Simulation summary

| Formula | Space group | System | Method | Remark | E<sub>form</sub> [eV] |
|---|---|---|---|---|---|
| CdPb<sub>5</sub>Se<sub>3</sub>Te<sub>3</sub> | P1 | neutral cadmium on the tellurium site (next to 6 Pb), 24-atom supercell, referenced to the pure elements | LDA | - | 1.97 |
| Sr2Rh2GeSi | P4mm | neutral Rh vacancy, 24-atom cell, from the pure elements | SevenNet-l3i5 (machine-learned potential) | doubtful: it relaxed to a cell whose proportions differ from the given one's by over 8% | 2.15 |
| Ta2O5 | Cmmm | neutral K interstitial, 28-atom cell, from the pure elements | PBEsol | - | -1.31 |
| PbCaLi<sub>2</sub>Cl<sub>6</sub> | R3 | neutral lead on the lithium site (site 2 of 2), 30-atom supercell, referenced to the pure elements | LDA | doubtful: it includes the strain energy of another functional's geometry | 3.22 |
| Ca<sub>2</sub>GeP<sub>2</sub> | Cmc2<sub>1</sub> | neutral phosphorus on the germanium site, 30-atom supercell, referenced to the pure elements | LDA | doubtful: it includes the strain energy of another functional's geometry | 0.52 |
| Ru<sub>5</sub>Nb<sub>3</sub>B<sub>2</sub> | P4/mbm | neutral oxygen in an interstitial position, 40-atom supercell, referenced to the pure elements | r2SCAN | - | -0.75 |
| Ga<sub>8</sub>Te<sub>4</sub>SeS<sub>3</sub> | Pm | neutral hydrogen in an interstitial position, 32-atom supercell, referenced to the pure elements | PET-OMat-S+D3(BJ) (machine-learned potential) | - | 0.76 |
| MnAsS<sub>4</sub> | - | neutral sulfur on the arsenic site in a sheet, 36-atom supercell, referenced to the pure elements | LDA | doubtful: it includes the strain energy of another functional's geometry | 0.79 |
| Ga<sub>2</sub>In<sub>3</sub>As<sub>4</sub>Sb | Cm | neutral fluorine in an interstitial position, 30-atom supercell, referenced to the pure elements | HSE06 | doubtful: it includes the strain energy of another functional's geometry | -1.08 |
| Al<sub>4</sub>Hf<sub>8</sub>CN<sub>3</sub> | P-3m1 | neutral hafnium vacancy (site 4 of 4), 48-atom supercell, referenced to the pure elements | PBEsol | - | 3.55 |
| MnFe4Co | P3m1 | neutral Mn-on-Co antisite, 54-atom cell, from the pure elements | r2SCAN | - | -0.19 |
| Sn<sub>2</sub>Si<sub>7</sub>C | R3m | neutral carbon on the silicon site (site 5 of 7), 40-atom supercell, referenced to the pure elements | MACE-MPA-0 (machine-learned potential) | - | 1.54 |
| WZn<sub>2</sub>MgO<sub>6</sub> | R3 | neutral hydrogen in an interstitial position, 40-atom supercell, referenced to the pure elements | HSE06 | doubtful: it includes the strain energy of another functional's geometry | 0.69 |
| AgPd<sub>2</sub>Sc | P4/mmm | neutral scandium vacancy, 32-atom supercell, referenced to the pure elements | r²SCAN+D3(BJ) | - | 2.70 |
| Cd5Hg3Te8 | P-4 | neutral Cd vacancy (site 1 of 4), 32-atom cell, from the pure elements | PET-MAD-S 1.6+D3(BJ) (machine-learned potential) | - | 2.18 |
| Sr2FeAlO6 | P4/mmm | neutral O vacancy (next to 1 Al and 1 Fe), 40-atom cell, from the pure elements | PBEsol | - | 0.90 |